Simulation summary

ScSb3Se4Te2 (Pm, monoclinic) by SevenNet-0+D3(BJ) (machine-learned potential) => volume per atom 27.1 Å^3/atom
YAu8Al2 (C2/m, monoclinic) by PET-OMAD-S (machine-learned potential) => volume per atom 17.6 Å^3/atom
Ta2MnRu3 (P4/mmm, tetragonal) by r2SCAN => volume per atom 15.3 Å^3/atom
K2MnI5 (I4mm, tetragonal) by HSE06 => volume per atom 44.5 Å^3/atom
Cd4STe3 (P-43m) by PBEsol => volume per atom 31.8 Å^3/atom
Fe5Pd (P2/m) by EAM (force field) => volume per atom 12.1 Å^3/atom
Al4SnSiSe2 (I-4, tetragonal) by r2SCAN => volume per atom 25.1 Å^3/atom
Sc4Ga2AlBN8 (P1) by PET-MAD-S 1.6 (machine-learned potential) => volume per atom 10.8 Å^3/atom
CaHgO2 (P6_3/mmc, hexagonal) by HSE06 => volume per atom 17.5 Å^3/atom
HfSi2C3 (Imm2, orthorhombic) by HSE06 => volume per atom 12.0 Å^3/atom
ZrTiAg (P4/nmm) by PBEsol => volume per atom 18.5 Å^3/atom
Nb2TaAu2 (Fmmm, orthorhombic) by PET-MAD-S 1.6 (machine-learned potential) => volume per atom 17.7 Å^3/atom
SnGePt2O8 (Immm) by PBEsol => volume per atom 10.8 Å^3/atom
TaSe2H (R3m, rhombohedral) by r2SCAN+D3(BJ) => volume per atom 16.9 Å^3/atom
Pd5Ag4Zn (P4/mmm, tetragonal) by r2SCAN => volume per atom 15.6 Å^3/atom
Co3Zn (R-3m, rhombohedral) by PET-OMat-S (machine-learned potential) => volume per atom 11.5 Å^3/atom
BeZn3Se2S2 (Cmm2, orthorhombic) by PBEsol => volume per atom 19.3 Å^3/atom
Mn2FePtNi4 (Cmmm, orthorhombic) by PBEsol (remark: doubtful: it relaxed to a cell whose proportions differ from the given one's by over 8%) => volume per atom 11.5 Å^3/atom
VRu2Ni (P4/mmm) by r2SCAN => volume per atom 12.6 Å^3/atom
AgCu3Ni2Sn2 (C2/m, monoclinic) by PET-OMat-S (machine-learned potential) (remark: doubtful) => volume per atom 14.6 Å^3/atom
Ag21AlSn2 (Immm, orthorhombic) by MACE-MPA-0 (machine-learned potential) => volume per atom 18.3 Å^3/atom
MgZn3Bi2Sb2N8 (P1, triclinic) by PBEsol => volume per atom 14.6 Å^3/atom
SrCrMn2F8 (Cmmm, orthorhombic) by HSE06 (remark: not the ground state) => volume per atom 14.8 Å^3/atom
Sc3AsS (P2_1/m, monoclinic) by r2SCAN => volume per atom 20.4 Å^3/atom